First-principles data

Crystal & Space group & System & Theory & Computed direct band gap [eV] \\
\hline
Li2TiN2 & P-3m1 & (11-20) surface, 7.6 Å film & GW (G₀W₀@r²SCAN) & 2.629 \\